* MoSiC₂ (space group P6₃mc, no. 186), +2% equibiaxial strain in (101̄0): r²SCAN average DOS within approximately ±0.2 eV of the Fermi level 0.340 states/eV per atom
* Mo₂ReS₅Se, freestanding sheet, -1% uniaxial strain along the shortest lattice vector: GGA-PBE average DOS within approximately ±0.2 eV of the Fermi level 0.461 states/eV per atom, energy relative to the unstrained structure 1.086 meV atom⁻¹, in-plane uniaxial stress (+ tensile, − compressive) -0.950 N/m
* NbTi₂MoN₄ (space group P4/mmm, no. 123), under an applied pressure of 4 GPa: GGA-PBE average DOS within approximately ±0.2 eV of the Fermi level 0.525 states/eV per atom
* kesterite-type Cu₂NiSnS₄, -0.75% equibiaxial strain in (001): GGA-PBEsol average DOS within approximately ±0.2 eV of the Fermi level 0.708 states/eV per atom, degree of spin polarisation around E_F -9.61 %, largest atomic spin magnetic moment 0.248 Bohr magnetons, energy relative to the unstrained structure 0.478 meV atom⁻¹, average in-plane normal stress (+ tensile, − compressive) -0.511 GPa
* Y₃PbC (space group Pm3̄m, no. 221): LDA average DOS within approximately ±0.2 eV of the Fermi level 0.418 states/eV per atom, Voigt–Reuss–Hill shear modulus 67.02 GPa, Young's modulus (Voigt–Reuss–Hill average) 161.3 GPa, elastic stiffness coefficient c11 198.5 GPa, elastic stiffness coefficient c12 36.60 GPa, elastic stiffness coefficient c44 59.07 GPa
* FeNiP (space group Pm, no. 6), -1% equibiaxial strain in (010): GGA-PBEsol (remark: doubtful) average DOS within approximately ±0.2 eV of the Fermi level 0.442 states/eV per atom, degree of spin polarisation around E_F -57.66 %
* delta′-NbN (space group P63/mmc), -3% biaxial strain in the (10-10) plane, other dimensions held: SCAN average DOS within approximately ±0.2 eV of the Fermi level 0.166 states/eV per atom, mean Fermi velocity ⟨v_F⟩ 5.380 10⁵ m/s, energy relative to the unstrained structure 51.39 meV atom⁻¹, average in-plane normal stress (+ tensile, − compressive) -28.11 GPa
* BiIn3PAs3 (space group Amm2), on the lattice of TlIn3PAs3: LDA average DOS within approximately ±0.2 eV of the Fermi level 0.241 states/eV per atom
* BaIrO₃ (space group Pm3̄m, no. 221): r²SCAN average DOS within approximately ±0.2 eV of the Fermi level 0.659 states/eV per atom, degree of spin polarisation around E_F -56.61 %
* B2 RuSi: GGA-PBE (remark: doubtful) average DOS within approximately ±0.2 eV of the Fermi level 0.116 states/eV per atom
* NbRu (space group P4/mmm), -0.5% uniaxial strain along [110]: r²SCAN average DOS within approximately ±0.2 eV of the Fermi level 1.064 states/eV per atom, mean Fermi velocity ⟨v_F⟩ 4.991 10⁵ m/s
* tetragonal WSi₂, [100] axis strained uniaxially by -3%: WC average DOS within approximately ±0.2 eV of the Fermi level 0.113 states/eV per atom
* GaTa (space group Cmmm, no. 65), [010] axis strained uniaxially by +3%: rSCAN average DOS within approximately ±0.2 eV of the Fermi level 0.417 states/eV per atom, mean Fermi velocity ⟨v_F⟩ 5.644 10⁵ m/s, energy relative to the unstrained structure 6.990 meV atom⁻¹, uniaxial tensile stress (negative in compression) 4.518 GPa
* TaW₂N₃ (space group P6̄m2, no. 187), +2% equibiaxial strain in (0001): LDA average DOS within approximately ±0.2 eV of the Fermi level 0.410 states/eV per atom, energy relative to the unstrained structure 16.84 meV atom⁻¹, average in-plane normal stress (+ tensile, − compressive) 13.20 GPa
* HfZr₄CN₄ (space group R3̄m, no. 166): r2SCAN+rVV10 average DOS within approximately ±0.2 eV of the Fermi level 0.288 states/eV per atom
* cubic ZrC, +2.4% equibiaxial strain in (110): GGA-PBEsol average DOS within approximately ±0.2 eV of the Fermi level 0.155 states/eV per atom, mean Fermi velocity ⟨v_F⟩ 5.386 10⁵ m/s, energy relative to the unstrained structure 22.32 meV atom⁻¹, average in-plane normal stress (+ tensile, − compressive) 11.36 GPa